{"formula": "m-HfO2", "case": "+1.5% shear strain between [100] and [010]", "experiment": "unstrained HfO2 (monoclinic, P21/c): static permittivity = 18 (298 K, approximate)", "xc": "r2SCAN", "static dielectric constant": 18}
{"formula": "AlMg3B8", "sg": "P6/mmm", "xc": "OFR2", "atomic volume [Å³ per atom]": 9}
{"formula": "Sn4S6TeSe", "sg": "P1", "xc": "SevenNet-l3i5+D3(BJ) (machine-learned potential)", "bulk modulus [GPa]": 26}
{"formula": "HgCuAgGeSe4", "sg": "I-4", "case": "+0.5% biaxial strain in the (100) plane", "xc": "HISS", "atomic volume [Å³ per atom]": 25}